First-principles data

crystal, case, method, remark, result
"disordered RuO2 layer on Ru(0001), with 3.8 OH per nm² (a model of ruthenium's native oxide)", "MoCl5 adsorbed, surface cell area 1.57 nm²", optB88-vdW//r²SCAN+rVV10, not checked against measurements; includes a change of the surface's moments; includes a rearrangement of the surface; its electronic state is in doubt; one patch of a glass that a learned potential made, "adsorption energy of the intact molecule, negative when bound -2.38 eV"
gas-phase reaction e + FeF(CO) → CO⁺ + FeF + 2e, -, r²SCAN-D4//ωB97X-D3(BJ), not checked against measurements; a ground state's spin is unsure, thermodynamic threshold energy at 0 K 15.69 eV
"t-Hf0.5Zr0.5O2 (101) slab in vacuum (P42/nmc, 5 cation layers)", "top and bottom each with 2 NH instead of O per 45 Å² cell, alternating atomic layers of Hf and Zr, (hkl) in the 3.6 × 3.6 × 5.2 Å setting", r²SCAN+rVV10, not checked against measurements; sensitive to the arrangement of H, "average Bader charge on the cations of cation plane 1, counting from the surface of higher vacuum energy 2.63 e; average Bader charge on the cations of cation plane 2, counting from the surface of higher vacuum energy 2.69 e; average Bader charge on the cations of cation plane 3, counting from the surface of higher vacuum energy 2.69 e; average Bader charge on the cations of cation plane 4, counting from the surface of higher vacuum energy 2.69 e; average Bader charge on the cations of cation plane 5, counting from the surface of higher vacuum energy 2.62 e"
gaseous LaCl(NCO), name: chloro(isocyanato)lanthanum, ωB97M-V//ωB97X-D3(BJ), not checked against measurements, adiabatic ionization potential 5.72 eV
SiH3 adsorbed on the silicon-terminated (112) face of tetragonal MoSi2 already covered with 19.4 molybdenum atoms per square nanometer, supercell area of 1.24 nm², rev-vdW-DF2, the surface itself rearranges; an adsorbed state may be short-lived, closest Si(ads)–Mo(surf) contact 2.50 Å; closest H(ads)–Mo(surf) contact 1.86 Å; longest silicon-hydrogen bond length in the adsorbate 1.78 Å
dissociation step CHCCCHC(a) → CHCC(a) + CHC(a) on the Si-terminated C49-TiSi2(021) slab (bulk cell with a < c < b), -, rev-vdW-DF2, this method missed its lab check; the surface itself rearranges, activation energy (E_a) relative to the adsorbed reactant state 1.11 eV
gas-phase reaction InCl2(NMe2) → InCl2 + NMe2, -, a collision-limit estimate on ωB97M(2)//PBE0-D3(BJ), not checked against measurements, upper limit of log10 k∞ (k∞ in s⁻¹) at 200 °C -7.1; upper limit of log10 k∞ (k∞ in s⁻¹) at 300 °C -2.4; upper limit of log10 k∞ (k∞ in s⁻¹) at 400 °C 0.9
an adlayer of OH on Pt(111), 1.29 nm² cell, r²SCAN+rVV10//rev-vdW-DF2, at best metastable in rev-vdW-DF2, "average formation energy per adsorbate at a coverage of 7.0 nm⁻², relative to gas-phase H2O and H2 0.36 eV; average formation energy per adsorbate at a coverage of 15.5 nm⁻², relative to gas-phase H2O and H2 0.50 eV"